DFT results

| formula | case | method | remark | activation barrier relative to the adsorbed reactants [eV] | saddle-point energy relative to the separated-reactant asymptote [eV] | backward activation energy E_a,b [eV] |
|---|---|---|---|---|---|---|
| α-cristobalite SiO2(101) slab terminated by 4.9 single Si–OH groups per nm² of surface | etch step (*O)2SiF2 + H2S(g) → (*O)SiF2(SH) + *OH (H2S breaking the Si-O back bond; once the site has reacted with 1 HF), 1.63 nm² supercell | rev-vdW-DF2//r²SCAN+rVV10 | r2SCAN+rVV10 missed its lab check on barriers; a higher saddle may lie on the way | 1.66 | 1.17 | 0.76 |
| Si(100)-(2×1):F with one F per dimer atom | etch step (*O)(*Si)(*SiF)SiF + HF(g) → (*O)(*Si)SiF2 + *SiHF (HF breaking the Si-Si dimer bond; O inserted in one of its back bonds), 1.18 nm² supercell | RPBE//r²SCAN+rVV10 | r2SCAN+rVV10 missed its lab check on barriers | 1.44 | 1.46 | 2.74 |